Calculated properties

1. monoclinic ScOF in P2₁/c, temperature: 300, grain: 20, mass of: Sc, mass: 91.2: Boltzmann equation in the hybrid HSE06, with Sc's mass set to 91.2 mean lattice thermal conductivity at 300 K by the Boltzmann equation in HSE06, with one element's mass changed 6.57 W/(m K), lattice thermal conductivity in its best direction at 300 K by the Boltzmann equation in HSE06, with one element's mass changed 8.09 W/(m K), lattice thermal conductivity in its worst direction at 300 K by the Boltzmann equation in HSE06, with one element's mass changed 5.00 W/(m K), ratio of the best direction's lattice thermal conductivity to the worst's at 300 K by the Boltzmann equation in HSE06, with one element's mass changed 1.62, mean lattice thermal conductivity with one isotope of each element at 300 K by the Boltzmann equation in HSE06, with one element's mass changed 6.57 W/(m K), mean width of the phonons, as a share of their frequency, at 300 K by the Boltzmann equation in HSE06, with one element's mass changed 2.48 %
2. orthorhombic RaZnOS in Cmcm, temperature: 300, mass of: Ra, mass: 137.3: Boltzmann equation in the hybrid HSE06, with Ra's mass set to 137.3 mean lattice thermal conductivity at 300 K by the Boltzmann equation in HSE06, with one element's mass changed 3.04 W/(m K), lattice thermal conductivity in its best direction at 300 K by the Boltzmann equation in HSE06, with one element's mass changed 3.94 W/(m K), lattice thermal conductivity in its worst direction at 300 K by the Boltzmann equation in HSE06, with one element's mass changed 2.21 W/(m K), ratio of the best direction's lattice thermal conductivity to the worst's at 300 K by the Boltzmann equation in HSE06, with one element's mass changed 1.78, mean lattice thermal conductivity with one isotope of each element at 300 K by the Boltzmann equation in HSE06, with one element's mass changed 3.06 W/(m K), mean width of the phonons, as a share of their frequency, at 300 K by the Boltzmann equation in HSE06, with one element's mass changed 3.23 %
3. ZnTiNb2O8 in C2/c, temperature: 300, grain: 20, mass of: Zn, mass: 24.3: Boltzmann equation in the hybrid HSE06, with Zn's mass set to 24.3 mean lattice thermal conductivity at 300 K by the Boltzmann equation in HSE06, with one element's mass changed 4.02 W/(m K), lattice thermal conductivity in its best direction at 300 K by the Boltzmann equation in HSE06, with one element's mass changed 5.05 W/(m K), lattice thermal conductivity in its worst direction at 300 K by the Boltzmann equation in HSE06, with one element's mass changed 2.77 W/(m K), ratio of the best direction's lattice thermal conductivity to the worst's at 300 K by the Boltzmann equation in HSE06, with one element's mass changed 1.82, mean lattice thermal conductivity with one isotope of each element at 300 K by the Boltzmann equation in HSE06, with one element's mass changed 4.03 W/(m K), mean width of the phonons, as a share of their frequency, at 300 K by the Boltzmann equation in HSE06, with one element's mass changed 2.88 %
4. monoclinic CuIn₂Se₃I in Cm, temperature: 300, mass of: I, mass: 19.0: Boltzmann equation in the hybrid HSE06, with I's mass set to 19 mean lattice thermal conductivity at 300 K by the Boltzmann equation in HSE06, with one element's mass changed 3.24 W/(m K), lattice thermal conductivity in its best direction at 300 K by the Boltzmann equation in HSE06, with one element's mass changed 4.77 W/(m K), lattice thermal conductivity in its worst direction at 300 K by the Boltzmann equation in HSE06, with one element's mass changed 2.20 W/(m K), ratio of the best direction's lattice thermal conductivity to the worst's at 300 K by the Boltzmann equation in HSE06, with one element's mass changed 2.17, mean lattice thermal conductivity with one isotope of each element at 300 K by the Boltzmann equation in HSE06, with one element's mass changed 3.26 W/(m K), mean width of the phonons, as a share of their frequency, at 300 K by the Boltzmann equation in HSE06, with one element's mass changed 2.69 %
5. β-LiGaO₂, temperature: 300, mass of: Li, mass: 23.0: Boltzmann equation in the hybrid HSE06, with Li's mass set to 23 mean lattice thermal conductivity at 300 K by the Boltzmann equation in HSE06, with one element's mass changed 14.47 W/(m K), lattice thermal conductivity in its best direction at 300 K by the Boltzmann equation in HSE06, with one element's mass changed 15.70 W/(m K), lattice thermal conductivity in its worst direction at 300 K by the Boltzmann equation in HSE06, with one element's mass changed 13.21 W/(m K), ratio of the best direction's lattice thermal conductivity to the worst's at 300 K by the Boltzmann equation in HSE06, with one element's mass changed 1.19, mean lattice thermal conductivity with one isotope of each element at 300 K by the Boltzmann equation in HSE06, with one element's mass changed 15.01 W/(m K), mean width of the phonons, as a share of their frequency, at 300 K by the Boltzmann equation in HSE06, with one element's mass changed 1.24 %
6. rhombohedral Y₂NS in R3̄m, temperature: 300, mass of: S, mass: 89.0: Boltzmann equation in the hybrid HSE06, with S's mass set to 89 (remark: without scattering by electrons; metallic, and in good metals electrons carry most of the heat; the lattice part leaves out scattering by electrons, so may be too high) mean lattice thermal conductivity at 300 K by the Boltzmann equation in HSE06, with one element's mass changed 17.88 W/(m K), lattice thermal conductivity in its best direction at 300 K by the Boltzmann equation in HSE06, with one element's mass changed 22.29 W/(m K), lattice thermal conductivity in its worst direction at 300 K by the Boltzmann equation in HSE06, with one element's mass changed 15.68 W/(m K), ratio of the best direction's lattice thermal conductivity to the worst's at 300 K by the Boltzmann equation in HSE06, with one element's mass changed 1.42, mean lattice thermal conductivity with one isotope of each element at 300 K by the Boltzmann equation in HSE06, with one element's mass changed 18.17 W/(m K), lattice thermal conductivity along a at 300 K by the Boltzmann equation in HSE06, with one element's mass changed 15.68 W/(m K)
7. rhombohedral calcium palladium oxide (Ca₄PdO₆) in R3̄c, temperature: 300, mass of: Ca, mass: 87.6: Boltzmann equation in the hybrid HSE06, with Ca's mass set to 87.6 mean lattice thermal conductivity at 300 K by the Boltzmann equation in HSE06, with one element's mass changed 3.08 W/(m K), lattice thermal conductivity in its best direction at 300 K by the Boltzmann equation in HSE06, with one element's mass changed 4.02 W/(m K), lattice thermal conductivity in its worst direction at 300 K by the Boltzmann equation in HSE06, with one element's mass changed 2.61 W/(m K), ratio of the best direction's lattice thermal conductivity to the worst's at 300 K by the Boltzmann equation in HSE06, with one element's mass changed 1.54, mean lattice thermal conductivity with one isotope of each element at 300 K by the Boltzmann equation in HSE06, with one element's mass changed 3.10 W/(m K), mean width of the phonons, as a share of their frequency, at 300 K by the Boltzmann equation in HSE06, with one element's mass changed 2.47 %
8. tetragonal AgAl₃As₂Se₂ in P4̄m2, temperature: 300, grain: 20, mass of: Ag, mass: 63.5: Boltzmann equation in the hybrid HSE06, with Ag's mass set to 63.5 mean lattice thermal conductivity at 300 K by the Boltzmann equation in HSE06, with one element's mass changed 3.99 W/(m K), lattice thermal conductivity in its best direction at 300 K by the Boltzmann equation in HSE06, with one element's mass changed 5.00 W/(m K), lattice thermal conductivity in its worst direction at 300 K by the Boltzmann equation in HSE06, with one element's mass changed 1.96 W/(m K), ratio of the best direction's lattice thermal conductivity to the worst's at 300 K by the Boltzmann equation in HSE06, with one element's mass changed 2.54, mean lattice thermal conductivity with one isotope of each element at 300 K by the Boltzmann equation in HSE06, with one element's mass changed 4.01 W/(m K), mean width of the phonons, as a share of their frequency, at 300 K by the Boltzmann equation in HSE06, with one element's mass changed 2.32 %
9. tetragonal magnesium beryllium selenide (MgBeSe₂) in I4̄2d, temperature: 300, mass of: Be, mass: 70.0: Boltzmann equation in the hybrid HSE06, with Be's mass set to 70 mean lattice thermal conductivity at 300 K by the Boltzmann equation in HSE06, with one element's mass changed 14.38 W/(m K), lattice thermal conductivity in its best direction at 300 K by the Boltzmann equation in HSE06, with one element's mass changed 14.59 W/(m K), lattice thermal conductivity in its worst direction at 300 K by the Boltzmann equation in HSE06, with one element's mass changed 13.94 W/(m K), ratio of the best direction's lattice thermal conductivity to the worst's at 300 K by the Boltzmann equation in HSE06, with one element's mass changed 1.05, mean lattice thermal conductivity with one isotope of each element at 300 K by the Boltzmann equation in HSE06, with one element's mass changed 14.90 W/(m K), mean width of the phonons, as a share of their frequency, at 300 K by the Boltzmann equation in HSE06, with one element's mass changed 0.63 %
10. tetragonal MgCdGe₂P₄ in I4̄, temperature: 300, grain: 20, mass of: Cd, mass: 24.3: Boltzmann equation in the hybrid HSE06, with Cd's mass set to 24.3 mean lattice thermal conductivity at 300 K by the Boltzmann equation in HSE06, with one element's mass changed 24.26 W/(m K), lattice thermal conductivity in its best direction at 300 K by the Boltzmann equation in HSE06, with one element's mass changed 26.53 W/(m K), lattice thermal conductivity in its worst direction at 300 K by the Boltzmann equation in HSE06, with one element's mass changed 23.12 W/(m K), ratio of the best direction's lattice thermal conductivity to the worst's at 300 K by the Boltzmann equation in HSE06, with one element's mass changed 1.15, mean lattice thermal conductivity with one isotope of each element at 300 K by the Boltzmann equation in HSE06, with one element's mass changed 25.45 W/(m K), mean width of the phonons, as a share of their frequency, at 300 K by the Boltzmann equation in HSE06, with one element's mass changed 0.80 %
11. CsLi6NbO6 in R-3m, temperature: 300, mass of: Cs, mass: 85.5: Boltzmann equation in the hybrid HSE06, with Cs's mass set to 85.5 mean lattice thermal conductivity at 300 K by the Boltzmann equation in HSE06, with one element's mass changed 5.74 W/(m K), lattice thermal conductivity in its best direction at 300 K by the Boltzmann equation in HSE06, with one element's mass changed 5.99 W/(m K), lattice thermal conductivity in its worst direction at 300 K by the Boltzmann equation in HSE06, with one element's mass changed 5.62 W/(m K), ratio of the best direction's lattice thermal conductivity to the worst's at 300 K by the Boltzmann equation in HSE06, with one element's mass changed 1.07, mean lattice thermal conductivity with one isotope of each element at 300 K by the Boltzmann equation in HSE06, with one element's mass changed 5.78 W/(m K), mean width of the phonons, as a share of their frequency, at 300 K by the Boltzmann equation in HSE06, with one element's mass changed 2.74 %
12. trigonal LaSiBO₅ in P3₁, temperature: 300, mass of: Si, mass: 72.6: Boltzmann equation in the hybrid HSE06, with Si's mass set to 72.6 mean lattice thermal conductivity at 300 K by the Boltzmann equation in HSE06, with one element's mass changed 4.21 W/(m K), lattice thermal conductivity in its best direction at 300 K by the Boltzmann equation in HSE06, with one element's mass changed 5.71 W/(m K), lattice thermal conductivity in its worst direction at 300 K by the Boltzmann equation in HSE06, with one element's mass changed 3.46 W/(m K), ratio of the best direction's lattice thermal conductivity to the worst's at 300 K by the Boltzmann equation in HSE06, with one element's mass changed 1.65, mean lattice thermal conductivity with one isotope of each element at 300 K by the Boltzmann equation in HSE06, with one element's mass changed 4.24 W/(m K), mean width of the phonons, as a share of their frequency, at 300 K by the Boltzmann equation in HSE06, with one element's mass changed 1.47 %